compound & space group & functional & result \\
\hline
InFeLa$_{2}$O$_{6}$ & P2$_{1}$/c & r²SCAN+U & out-of-plane hole effective mass (⊥ ab) 0.92 mₑ; m$_{h}$* along b 1.5 mₑ; hole effective mass along a 1.6 mₑ \\
η-Nb3Fe3N & Fd-3m & r²SCAN with spin–orbit coupling & spin part of the magnetisation 0.87 T \\
AgSb$_{4}$Te$_{7}$ & P-3m1 & r²SCAN+rVV10 & interband imaginary permittivity ε″ at 0.5 eV 43; interband imaginary permittivity ε″ at 0.75 eV 17; interband imaginary permittivity ε″ at 1 eV 12; interband imaginary permittivity ε″ at 1.25 eV 20; interband imaginary permittivity ε″ at 1.5 eV 38; interband imaginary permittivity ε″ at 2 eV 49 \\
HfF4 & P42/m & hybrid DFT (HSE06) & theoretical VBM–CBM gap 8.3 eV \\
HfTa5C4 & C2/m & DFT (r2SCAN) & K$_{0}$ 263 GPa \\
Al$_{3}$Ta$_{4}$Y$_{2}$C$_{3}$ & C2/c & DFT (r2SCAN) & Y 4d projected DOS at the Fermi level (states/eV per Y atom) 0.57; Ta 5d projected DOS at the Fermi level (states/eV per Ta atom) 0.69; Al 3p projected DOS at the Fermi level (states/eV per Al atom) 0.16; C 2p projected DOS at the Fermi level (states/eV per C atom) 0.088 \\
AuCu$_{2}$Pd & Fm-3m & DFT (r2SCAN) & number of electrons in occupied 4d states per Pd atom 9.5; palladium 4d band centre (filled states only, Fermi level at zero) -2.76 eV; number of electrons in occupied 3d states per Cu atom 9.8; copper 3d band centre (filled states only, Fermi level at zero) -2.37 eV; number of electrons in occupied 5d states per Au atom 9.7; gold 5d band centre (filled states only, Fermi level at zero) -4.87 eV \\
Cr$_{3}$O$_{8}$ & Pnnm & hybrid DFT (HSE06) & theoretical minimum direct band gap 1.54 eV \\
KNa3Cd4F12 & Im-3 & r²SCAN with spin–orbit coupling & valence-band spin splitting Δ$_{v}$ 0.00 meV; valence-band spin-splitting constant 0.00 eV Å; magnitude of the conduction-band spin splitting 0.00 meV; spin-splitting coefficient α for conduction electrons 0.00 eV Å \\
Ba3In6Sn5 & Pmmn & DFT (r2SCAN) & d$_{NN}$(In–Sn) 2.92 Å; d$_{NN}$(In–In) 3.15 Å; d$_{NN}$(Ba–Sn) 3.65 Å; d$_{NN}$(Ba–In) 3.68 Å \\
Hf2Ir3Zn2 & C2/m & DFT (r2SCAN) & Hf 5d projected DOS at the Fermi level (states/eV per Hf atom) 0.43; Ir 5d projected DOS at the Fermi level (states/eV per Ir atom) 0.32; Zn 3d projected DOS at the Fermi level (states/eV per Zn atom) 0.012 \\
Ga$_{2}$PtTi$_{3}$ & P4/mmm & DFT (r2SCAN) & mean imaginary part of the interband dielectric function from 800 to 2500 nm 31 \\
C7H13Cl2N3OPt & P-1 & r²SCAN+rVV10 & m$_{e}$* 5.40 mₑ \\
ULi$_{2}$F$_{6}$ & P-31m & r²SCAN+U & average Bader volume of Li 2.8 Å^3; average Bader volume of U 17.1 Å^3; average Bader volume of F 14.3 Å^3 \\
NiCuZn2 & P4/mmm & DFT (r2SCAN) & C$_{11}$ 207 GPa; C$_{12}$ 96.8 GPa; C$_{13}$ 144 GPa; C$_{33}$ 157 GPa; C$_{44}$ 101 GPa; C$_{66}$ 52.3 GPa \\
AlAuNd & Pnma & DFT (r2SCAN) & reflectance at 450 nm 42 %; reflectance at 550 nm 52 %; reflectance at 633 nm 56 %; reflectance at 650 nm 56 % \\